crystal  space group  system  functional  remark  result
SrRuIr₂Ga₄  R3̄m  -  r2SCAN+rVV10  -  near-Fermi-level density of states (DOS, window half-width ≈ 0.4 eV) 0.358 states/eV per atom
Mg9InGa2  P4/mmm  Ge substituting for Ga, 25% Ge  DFT (PBEsol)  -  near-Fermi-level density of states (DOS, window half-width ≈ 0.4 eV) 0.388 states/eV per atom
BaCa2RuFe2O9  P3m1  -  OFR2  -  near-Fermi-level density of states (DOS, window half-width ≈ 0.4 eV) 0.360 states/eV per atom; spin polarization near the Fermi level 18.08 %; maximum spin magnetic moment on a single atom 3.099 μ_B
Hf₃In₄  P4/mbm  hafnium-site niobium (10-fold site), substituted fraction x = 1/12  DFT (r2SCAN)  -  near-Fermi-level density of states (DOS, window half-width ≈ 0.4 eV) 0.670 states/eV per atom
Mg₅Zn  P4/mmm  neutral magnesium vacancy defect (site 2 of 3), supercell of 54 atoms  DFT (LDA)  -  near-Fermi-level density of states (DOS, window half-width ≈ 0.4 eV) 0.394 states/eV per atom
SrAuP  Immm  phosphorus-site antimony, substituted fraction x = 1/8  r2SCAN+SOC  doubtful  near-Fermi-level density of states (DOS, window half-width ≈ 0.4 eV) 0.096 states/eV per atom
1T-palladium ditelluride  -  palladium-site chromium, substituted fraction x = 1/9  MS1  -  near-Fermi-level density of states (DOS, window half-width ≈ 0.4 eV) 0.433 states/eV per atom; spin polarization near the Fermi level 2.27 %; M_tot per cell 3.023 μ_B; maximum spin magnetic moment on a single atom 3.053 μ_B
BaOsBiO6  P312  neutral Cu interstitial, 27-atom cell  DFT (PBEsol)  -  near-Fermi-level density of states (DOS, window half-width ≈ 0.4 eV) 0.353 states/eV per atom; spin polarization near the Fermi level 37.57 %; M_tot per cell 3.995 μ_B; maximum spin magnetic moment on a single atom 0.664 μ_B
Ni₂AuIn  P4/mmm  gold-site copper, substituted fraction x = 1/8  DFT (PBEsol)  doubtful: the average over energy may be far from the value at the Fermi level itself, and can even change the other way  near-Fermi-level density of states (DOS, window half-width ≈ 0.4 eV) 0.562 states/eV per atom
SrCoRuGe₂  I4̄m2  cobalt-site platinum, substituted fraction x = 1/5  GAM  -  near-Fermi-level density of states (DOS, window half-width ≈ 0.4 eV) 0.519 states/eV per atom
Ti₃Ir₂NiGaSi₂  Amm2  -  optB86b-vdW  -  near-Fermi-level density of states (DOS, window half-width ≈ 0.4 eV) 0.634 states/eV per atom
SrAg₂Al₂  Cmme  aluminum-site germanium (4-fold site), substituted fraction x = 1/12  optB88-vdW  -  near-Fermi-level density of states (DOS, window half-width ≈ 0.4 eV) 0.474 states/eV per atom
PdAu₃Cu₃Sn₅  Cm  neutral tin vacancy defect (site 1 of 5), supercell of 36 atoms  DFT (LDA)  doubtful: a label or description may not fit the structure that was computed  near-Fermi-level density of states (DOS, window half-width ≈ 0.4 eV) 0.414 states/eV per atom
MoW₂Pt₁₂  I4/m  -  DFT (PBEsol)  -  near-Fermi-level density of states (DOS, window half-width ≈ 0.4 eV) 0.839 states/eV per atom; ΔE_mix vs. I4/m MoPt₄ and I4/m WPt₄ -0.244 meV per atom
AlB₃N₃As  Pm  neutral nitrogen vacancy defect (site 1 of 3), supercell of 32 atoms  DFT (r2SCAN)  -  near-Fermi-level density of states (DOS, window half-width ≈ 0.4 eV) 0.115 states/eV per atom
Cu₇Al  Fm3̄m  neutral hydrogen in an interstitial position, supercell of 32 atoms  DFT (PBEsol)  -  near-Fermi-level density of states (DOS, window half-width ≈ 0.4 eV) 0.288 states/eV per atom